interstitial O near SiO2-covered polar faces of GaN, 0.2 Å into the GaN from interface 1, the Ga face, (0001), of GaN against SiO2, bonded to 4 Ga at charge +2, bonded to 3 Ga at charge -2 by hybrid DFT (HSE06) (remark: one site in one model; not converged with the cell's size; its depth differs with its charge; this method missed its lab check) → effective U for charge state -1 0.43 eV
an O vacancy near the interface of SiO2 on Si(111), 2.2 Å into the amorphous SiO2 from interface 2, at a site bonded to 2 Si by hybrid DFT (HSE06) (remark: one site in one model; the carrier is trapped on other atoms nearby; its rebonding leaves an atom further out short of a bond; this method missed its lab check) → effective U for charge state +1 -1.00 eV
interstitial oxygen near the interface between amorphous Al2O3 and the underlying amorphous InGa3Zn2O8, interface 1, depth 2.4 Å into a-Al2O3, CN(Al) = 3 and CN(O) = 1 for charge 0, CN(Al) = 4 for charge -2 by hybrid DFT (HSE06) (remark: one site in one model; this method missed its lab check) → effective U for charge state -1 -0.57 eV
interstitial Si near the interface of HfO2/SiO2 on Si(001), 2.6 Å into the amorphous SiO2 from interface 1, the upper (001) face of Si against SiO2, bonded to 2 O at charge +2, bonded to 1 O + 2 Si at charge -2 by hybrid DFT (HSE06) (remark: one site in one model; includes a wider rearrangement of the stack; the defect moves or rebonds away from this site; this method missed its lab check) → effective U for charge state 0 1.87 eV
Ga vacancy near the Al2SiO5/GaN(0001) interface, 6.1 Å into the GaN from interface 1 (Ga-face (0001) GaN against Al2SiO5), site bonded to 4 N by DFT (r2SCAN) (remark: one site in one model; the defect moves or rebonds away from this site; not converged with the cell's size; a broken-symmetry spin state; the same calculation in HSE06 missed its lab check) → effective U for charge state +2 -0.47 eV
interstitial O near the interface of monoclinic HfO2(001) on amorphous SiO2, 2.1 Å into the monoclinic HfO2 from interface 1, bonded to 1 O at charge +2, bonded to 1 Hf + 2 Si at charge -2 by HISS (remark: one site in one model; includes a wider rearrangement of the stack; the defect moves or rebonds away from this site; not converged with the cell's size; its depth differs with its charge; the same calculation in HSE06 missed its lab check) → effective U for charge state +1 -1.31 eV, effective U for charge state 0 1.57 eV
H interstitial near where HfO2 meets the (0001) face of GaN, 0.1 Å inside GaN from interface 2, where its N face (000-1) meets HfO2, charge +1 geometry bonded to 1 N, charge -1 geometry bonded to 3 Hf by DFT (r2SCAN) (remark: one site in one model; includes a wider rearrangement of the stack; the H stays a proton, with its electrons on the stack's own atoms; not converged with the cell's size; the same calculation in HSE06 missed its lab check) → effective U for charge state 0 -2.54 eV
C on Si's site near the interface of SiO2 on 4H-SiC(11-20), 0.6 Å into the amorphous SiO2 from interface 2, at a site bonded to 1 C + 3 O by TASK (remark: one site in one model; the same calculation in HSE06 missed its lab check) → effective U for charge state +1 -0.04 eV
Co on Si's site near the interface of pseudomorphic Si0.75Ge0.25 on Si(001), 2.1 Å deep in Si0.75Ge0.25, measured from interface 1, 4-fold coordinated by Si by DFT (r2SCAN) (remark: one site in one model) → effective U for charge state -1 0.37 eV
V_Al near the interface of coherently strained Al0.25Ga0.75N on GaN(0001), distance 4.2 Å into the Al0.25Ga0.75N from interface 1, Ga-face GaN(0001) against Al0.25Ga0.75N, site coordinated by 4 N by DFT (r2SCAN) (remark: one site in one model; the same calculation in HSE06 missed its lab check) → effective U for charge state -1 0.38 eV, effective U for charge state -2 0.30 eV
interstitial oxygen near the interface between amorphous HfO2 and the underlying amorphous InGaZnO4, 3.2 Å into the amorphous HfO2 from interface 2, bonded to 1 Hf + 1 O at charge +2, bonded to 1 Ga + 2 In + 1 Zn at charge -2 by HISS (remark: one site in one model; the defect moves or rebonds away from this site; not converged with the cell's size; its depth differs with its charge; the same calculation in HSE06 missed its lab check) → effective U for charge state +1 -1.15 eV, effective U for charge state -1 -2.09 eV
Ga_Si near the Si3N4/GaN heterointerface on the polar faces, 5.6 Å into amorphous Si3N4 from interface 1 (Ga face, (0001), of GaN), site bonded to 4 N by hybrid DFT (HSE06) (remark: one site in one model; includes a wider rearrangement of the stack; involves a charge at which the stack's own anions bond to each other; its depth differs with its charge; this method missed its lab check) → effective U for charge state 0 -0.05 eV
an O vacancy near the interface of Al2O3/SiO2 on Si(001), 2.2 Å into the amorphous SiO2 from interface 3, the second interface of SiO2 with Al2O3, at a site bonded to 1 Al + 1 Si by HISS (remark: one site in one model; the same calculation in HSE06 missed its lab check) → effective U for charge state +1 -1.37 eV
Zn on Hf's site near the interface of amorphous HfO2 on amorphous In3GaZn2O8, 1.7 Å into the amorphous HfO2 from interface 2, at a site bonded to 6 O by hybrid DFT (HSE06) (remark: one site in one model; involves a charge at which the stack's own anions bond to each other; this method missed its lab check) → effective U for charge state 0 1.14 eV
near-interface N_O in an a-Al2O3/a-InGaZnO4 stack, z = 5.2 Å into a-Al2O3 (z = 0 at interface 2), bonding neighbors: 3 Al by HISS (remark: one site in one model; a nearby site is lower; a lower state of another sort isn't counted; includes a wider rearrangement of the stack; not converged with the cell's size; an unsure charge correction; the same calculation in HSE06 missed its lab check) → effective U for charge state +4 1.88 eV, effective U for charge state +3 -1.37 eV
interstitial O near the interface of amorphous Al2O3 on amorphous InGaZn4O7, 4.3 Å into the amorphous InGaZn4O7 from interface 1, bonded to 1 Ga + 1 In + 2 Zn at charge 0, bonded to 2 Al + 1 In + 1 Zn at charge -2 by TASK (remark: one site in one model; includes a wider rearrangement of the stack; the defect moves or rebonds away from this site; not converged with the cell's size; its depth differs with its charge; the same calculation in HSE06 missed its lab check) → effective U for charge state -1 -1.22 eV